Calculated properties

film of Ga(100) on Al4C3(0001) by r2SCAN+rVV10 → shortest film–substrate distance 2.23 Å, dipole-induced potential shift at the interface 0.724 eV
film of NiSi(001) on AlSb(110) by r2SCAN+rVV10 → shortest film–substrate distance 2.30 Å, dipole-induced potential shift at the interface 0.237 eV
film of Ag(111) on NaBiO3(0001) by r2SCAN+rVV10 → shortest film–substrate distance 2.24 Å, dipole-induced potential shift at the interface 0.715 eV
film of Ca(100) on Ca4As2O(001) by r2SCAN+rVV10 → shortest film–substrate distance 3.03 Å, dipole-induced potential shift at the interface 0.769 eV
film of RuAl(100) on PbCl2(100) by r2SCAN+rVV10 → shortest film–substrate distance 2.36 Å, dipole-induced potential shift at the interface -1.95 eV
film of NbRu(110) on Pb2OClF(010) by r2SCAN+rVV10 → shortest film–substrate distance 2.43 Å, dipole-induced potential shift at the interface 0.109 eV
Fm-3m Pt(100) on Cm AlGa3N4(010) [wurtzite (11-20)] by r2SCAN+rVV10 → shortest film–substrate distance 2.09 Å, dipole-induced potential shift at the interface 0.986 eV
Pnnm PtGe2(101) on Fm-3m BaO(100) by r2SCAN+rVV10 → shortest film–substrate distance 1.88 Å, dipole-induced potential shift at the interface 2.63 eV
film of NdGa2(10-12) on InAs(100) by r2SCAN+rVV10 → shortest film–substrate distance 2.44 Å, dipole-induced potential shift at the interface -2.46 eV
film of hexagonal MoTe2(0001) on cubic C(100) by r2SCAN+rVV10 → shortest film–substrate distance 2.33 Å
film of Cu(100) on MgGeP2(001) by r2SCAN+rVV10 → shortest film–substrate distance 2.25 Å
film of Ir(100) on MgO(100) by r2SCAN+rVV10 → shortest film–substrate distance 2.23 Å, dipole-induced potential shift at the interface 2.18 eV
film of TaRu(101) on Cu2SiSe3(010) by r2SCAN+rVV10 → shortest film–substrate distance 2.37 Å, dipole-induced potential shift at the interface 0.122 eV
Fd-3m ZrMo2(111) on Imm2 SrSi6N8(010) by r2SCAN+rVV10 → shortest film–substrate distance 2.19 Å, dipole-induced potential shift at the interface 0.346 eV
film of LiGa(111) on Zn2SiO4(21-31) by r2SCAN+rVV10 → shortest film–substrate distance 1.80 Å, dipole-induced potential shift at the interface -1.56 eV
F-43m InP(110) on Fd-3m C(110) by r2SCAN+rVV10 → shortest film–substrate distance 1.88 Å